First-principles data

At the ωB97M-V/SMD//B3LYP-D4 level, the aqueous cleavage of the Si-Si bond of Si(GeH3)2(OH)-SiH3 (a cluster model of SiGe) by HF2⁻ (3 further explicit waters, etchant at 1 mol/L, associative path) (remark: this method missed its lab check; the vibrations don't confirm a saddle) shows a Gibbs energy of the third transition state relative to the separated reactants (H transfer, 25 °C) of 67.7 kJ/mol.